[vdW-DF2] Mg2ZnBN3 (#139): mean atomic volume = 11 A^3/atom
[hybrid DFT (HSE06)] La4NbAs2Te (#10): mean atomic volume = 31 A^3/atom